Calculated properties

crystal	symmetry	case	theory	remark	result
protolytic elimination of CH4 from SiI(CH3)3 + HI to form SiI2(CH3)2 in the gas phase	-	-	transition-state theory with Eckart tunneling on PW6B95-D3(BJ)//ωB97X-D3(BJ)	the same calculation in ωB97M-V missed its lab check on rates	log10 rate constant (cm3 molecule-1 s-1, 100 °C, high-P limit) -33.8; log10 rate constant (cm3 molecule-1 s-1, 200 °C, high-P limit) -29.6; log10 rate constant (cm3 molecule-1 s-1, 300 °C, high-P limit) -26.8; log10 rate constant (cm3 molecule-1 s-1, 400 °C, high-P limit) -24.8
alpha-quartz SiO2	P3221	Al on Si's site next to Ge on Si's site, net spin 1 μB at charge 0 and 0 μB at charge -1	HISS	such values missed their lab check	vertical photoluminescence energy for electron capture at charge 0 5.33 eV; vertical photoionization energy for electron emission from charge state -1 8.28 eV; vertical emission energy for recombination of a valence band hole with the defect in charge state -1 0.69 eV; vertical photoionization energy for hole emission from charge state 0 3.65 eV